Task: estimate the HISS result for BeCN2(100) (space group #119) (t_film = 11.8 Å).
Answer: ionization energy 7.33 eV

Q: What does TASK give for YMoN3(010) (space group #11) (t_film = 5.4 Å)?
A: The ionization energy is 3.90 eV.

Task: estimate the HSE06 result for NiWO4(010) (space group #14) (t_film = 9.3 Å).
Answer: ionization energy 8.57 eV

Q: What does r2SCAN give for ordered Sn0.4Ge0.6Se0.2Te0.8(11-20) (space group #160) (t_film = 6.5 Å) (remark: doubtful: the cell's symmetry or starting geometry may have kept it from a lower structure)?
A: The ionization energy is 5.00 eV.

Task: estimate the HISS result for a 2D form of V2CdBr6.
Answer: ionization energy 7.48 eV

Task: estimate the HSE06 result for the (100) surface of FrNa2AsS4 (space group I-42m) (7.2 Å film).
Answer: ionization energy 6.13 eV

Q: What does HSE06 give for the (100) surface of KInTe2 (space group I4/mcm) (17.1 Å film)?
A: The ionization energy is 5.89 eV.

Q: What does rVV10 give for a sheet of BiSBr (space group P21/m) (1 layer)?
A: The ionization energy is 6.68 eV.